First-principles data

reaction Ru(cyclo[C(CH(CH2)(CH3))CHCHC(CH3)CHCH])* → Ru* + cyclo[C(CH(CH2)(CH3))CHCHC(CH3)CHCH]* on Ru(10-15) by harmonic transition-state theory on RPBE//rev-vdW-DF2 (remark: the barrier may be far too high, as the path may not begin at the reactant's lowest pose) => log10 k_fwd (s⁻¹) at 200 °C 2.0, log10 k_fwd (s⁻¹) at 300 °C 4.0, log10 k_fwd (s⁻¹) at 400 °C 5.4, log10 of the backward rate constant in site⁻¹ s⁻¹ at 300 °C and unit coverages 4.0
CH3C(CH)O* → CH3CCH* + O* on Mo(110) by harmonic transition-state theory on r²SCAN+rVV10//rev-vdW-DF2 (remark: the same calculation in rev-vdW-DF2 missed its lab check on barriers) => log10 k_fwd (s⁻¹) at 200 °C 12.1, log10 k_fwd (s⁻¹) at 300 °C 12.3, log10 k_fwd (s⁻¹) at 400 °C 12.4, log10 of the backward rate constant in site⁻¹ s⁻¹ at 300 °C and unit coverages -9.2